DFT results

AlH<sub>3</sub>Cl on Ir(111) by rev-vdW-DF2 (remark: a bond is so stretched that an adsorbate may be little more than its pieces) -> net Bader charge on the adsorbate 0.91 e, work function change on adsorption (one adsorbate per 1.03 nm²) -0.03 eV, highest harmonic wavenumber of the adsorbate 2000 cm-1
SiMe2(NMe2)2 adsorbed on hydroxylated monoclinic HfO2(-111), with 2.3 terminal OH, 2.3 bridging OH and 2.3 H2O per nm², not dissociated, surface concentration 0.76E14 cm-2 by r²SCAN+rVV10 -> net Bader charge on the adsorbate 0.07 e, vacuum level shift on adsorption -0.54 eV
AlHCl on Mo(110) by rev-vdW-DF2 (remark: some starts fell apart, so it may be short-lived) -> net Bader charge on the adsorbate -0.03 e, work function change on adsorption (one adsorbate per 1.12 nm²) 0.48 eV, highest harmonic wavenumber of the adsorbate 1494 cm-1
SiCl<sub>4</sub> on an initially clean (100) surface of ZrN, not dissociated, surface concentration 0.73E14 cm-2 by r²SCAN+rVV10 (remark: partly dissociated, with a bond stretched by over 18%; at best metastable, as a reacted form is lower in r2SCAN+rVV10) -> net Bader charge on the adsorbate -1.54 e, work function change on adsorption 1.57 eV
Ru(EtCp)2 adsorbed on β-Si3N4(0001) with 6.0 OH and 6.0 NH per nm², not dissociated, surface concentration 0.67E14 cm-2 by r²SCAN+rVV10 (remark: the surface is metastable, as it has a lower form) -> net Bader charge on the adsorbate 0.07 e, vacuum level shift on adsorption -0.67 eV
atomic Cu adsorbed on Cu(111) by rev-vdW-DF2 -> net Bader charge on the adsorbate 0.02 e, work function change on adsorption (one adsorbate per 0.9 nm²) -0.33 eV, highest harmonic wavenumber of the adsorbate 178 cm-1
Al(hfac)(CH3) adsorbed on Ru(0001), hfac: hexafluoroacetylacetonate by rev-vdW-DF2 -> net Bader charge on the adsorbate -0.44 e, work function change on adsorption (one adsorbate per 1.59 nm²) 0.03 eV, highest harmonic wavenumber of the adsorbate 3051 cm-1
SiN(C(CH3)(NCH3))(CH3) adsorbed on Sc/Si-terminated ScSi(010) (axes c < a < b) by rev-vdW-DF2 (remark: the program warned about an electronic state) -> net Bader charge on the adsorbate -1.01 e, work function change on adsorption (one adsorbate per 1.16 nm²) -0.35 eV, highest harmonic wavenumber of the adsorbate 3065 cm-1
Ni(CH3C(CH2)CH3)(tmeda)Cl adsorbed on Al/Ni-terminated NiAl(110), tmeda: tetramethylethylenediamine by rev-vdW-DF2 -> net Bader charge on the adsorbate -0.10 e, work function change on adsorption (one adsorbate per 1.64 nm²) -1.40 eV, highest harmonic wavenumber of the adsorbate 3066 cm-1
acetylacetone (enol) adsorbed on Si(100)-(2×1), with one H on each dimer atom, coverage 0.85 per nm², intact by r²SCAN+rVV10 (remark: at best metastable, as a reacted form is lower in r2SCAN+rVV10) -> net Bader charge on the adsorbate -0.04 e, vacuum level shift on adsorption -0.87 eV
HfCl<sub>4</sub> adsorbate on a substrate-free MoSe<sub>2</sub> monolayer, not dissociated, surface concentration 0.66E14 cm-2 by r²SCAN+rVV10 -> net Bader charge on the adsorbate -0.02 e, vacuum level shift on adsorption 0.05 eV
AlH3(NEtMe2) adsorbed on hydroxylated α-Al2O3(0001), with 15.3 bridging OH per nm², not dissociated, surface concentration 0.73E14 cm-2 by r²SCAN+rVV10 -> net Bader charge on the adsorbate 0.10 e, vacuum level shift on adsorption -0.30 eV